According to DFT (r2SCAN), BaGe2Sb2 in P42mc, #105 has a shear modulus G of 24 GPa and a modulus of elasticity in tension of 60 GPa.
According to G0W0@r2SCAN, Sb4Te5 in P-3m1, #164 (start: r²SCAN) has a G0W0 electron lifetime at 2 eV of 7.0 fs, a G0W0 electron inelastic mean free path at 2 eV of 5.4 nm, a hot-hole lifetime at 2 eV (G0W0) of 10.5 fs, a G0W0 hole inelastic mean free path at 2 eV of 8.6 nm and a G0W0 electron inelastic mean free path at 5 eV of 2.6 nm.
According to Boltzmann equation in PET-MAD, on a structure that the potential relaxed and DFT didn't, Rb4CuCdSnSb in Pmma (temperature: 300) has a MLIP-predicted mean relative line width of the phonon modes at 300 K from the Peierls-Boltzmann equation of 5.98 %.
According to DFT (r2SCAN), LiScMg6Ti2C in P3m1, #156 (remark: the magnetic order is undecided) has a net magnetization of 0.02 μ_B/atom.